Calculated properties

Task: estimate the r2SCAN+rVV10 result for a single Cu adatom on the Al_0.75Zn_0.25 top layer of Al(111) (remark: not checked against measurements; the added element's arrangement is assumed).
Answer: hopping diffusion barrier in the easiest direction 0.171 eV and barrier for exchange with a surface atom 0.100 eV